transition-state theory on optB88-vdW//r2SCAN+rVV10 gives the reaction Cl* + Hf(MeCp)2Me(OMe) → OMe* + Hf(MeCp)2MeCl (Hf(MeCp)2Me(OMe) = methoxo(methyl)bis(methylcyclopentadienyl)hafnium) on (-111) facet of monoclinic HfO2 bearing 2.3 terminal and 6.9 bridging chlorine atoms per square nanometer (supercell area 1.31 nm², p_gas = 10 Pa) (remark: r2SCAN+rVV10 missed its lab check on sticking probabilities; includes the strain of a crowded layer; with estimated vibrations) a log10 of the forward rate constant from the adsorbed state (s⁻¹) at 250 °C of -6.5.
transition-state theory on optB88-vdW//r2SCAN+rVV10 predicts that the reaction [C4H3S]* + HfCp(NMe2)3 → NMe2* + [C4H3S]Hf(C5H5)(NMe2)2* (HfCp(NMe2)3 = (cyclopentadienyl)tris(dimethylamido)hafnium) at a full inhibitor layer of thiophene (bound by thiophene → C4H3S* + ½ H2; 4.7 per nm²) on clean Cu(111) (supercell area 1.48 nm², p_gas = 10 Pa) (remark: not checked against measurements; a structure isn't fully relaxed; from a constrained structure, not a true saddle; with estimated vibrations) has a log10 of the forward rate constant from the adsorbed state (s⁻¹) at 250 °C of -23.2.
transition-state theory on HSE06-D3(BJ)//r2SCAN+rVV10 predicts that the reaction O-[C3H9Si]* + AlH3(NMe3) → O-AlH2(NMe3)* + [C3H9Si]H (AlH3(NMe3) = trihydrido(trimethylamine)aluminium) at a full inhibitor layer of (dimethylamino)trimethylsilane (bound by SiMe3(NMe2) + H* → SiC3H9* + C2H7N; 2.8 per nm²) on amorphous SiO2 with 4.1×10¹⁴ OH/cm² (supercell area 1.45 nm², p_gas = 10 Pa) (remark: not checked against measurements; one patch of a glass that a learned potential made; the slab has a lower form; with estimated vibrations) has a log10 of the forward rate constant from the adsorbed state (s⁻¹) at 250 °C of 1.4.
transition-state theory on optB88-vdW//r2SCAN+rVV10 predicts that the reaction C5H7N2* + H2O → IMe + OH* at a full inhibitor layer of 1,3-dimethylimidazol-2-ylidene (bound by IMe → C5H7N2* + ½ H2; 3.8 per nm²) on clean Ru(0001) (supercell area 1.57 nm², p_gas = 10 Pa) (remark: r2SCAN+rVV10 missed its lab check on layers' densities and losses; may be too slow, as its settled product isn't used; with estimated vibrations) has a log10 of the forward rate constant from the adsorbed state (s⁻¹) at 250 °C of -1.2.
transition-state theory on rev-vdW-DF2//r2SCAN+rVV10 predicts that the reaction [C6H6O3P]* + Ru(tmm)(CO)3 → [C6H6O3P]Ru(tmm)(CO)2* + CO (Ru(tmm)(CO)3 = tricarbonyl(trimethylenemethane)ruthenium) at a full inhibitor layer of phenylphosphonic acid (bound by PhPO3H2 → PC6H6O3* + ½ H2; 4.5 per nm²), less one molecule per cell, on clean TiN(100) surface (supercell area 1.78 nm², p_gas = 10 Pa) (remark: not checked against measurements; a higher saddle may lie on the way; with estimated vibrations) has a log10 of the forward rate constant from the adsorbed state (s⁻¹) at 250 °C of -17.8.